{"compound": "SrReCl6", "space_group": "R-3", "method": "r2SCAN+rVV10", "absolute value of the spin moment μ_S at the Re site (SOC included) [Bohr magnetons]": 1.77}
{"compound": "K2TlPu3O12", "space_group": "R-3m", "method": "r2SCAN+U", "absolute value of the spin moment μ_S at the Pu site (SOC included) [Bohr magnetons]": 1.00, "total spin magnetic moment with spin-orbit coupling [μB per formula unit]": 0.97}
{"compound": "FePd14Pt", "space_group": "Amm2", "method": "r2SCAN", "absolute value of the spin moment μ_S at the Fe site (SOC included) [Bohr magnetons]": 3.60, "absolute value of the spin moment μ_S at the Pt site (SOC included) [Bohr magnetons]": 0.45, "total spin magnetic moment with spin-orbit coupling [μB per formula unit]": 8.64}
{"compound": "Tl2Ni3F8", "space_group": "C2/m", "method": "r2SCAN+U", "absolute value of the spin moment μ_S at the Ni site (SOC included) [Bohr magnetons]": 1.74, "total spin magnetic moment with spin-orbit coupling [μB per formula unit]": 6.00}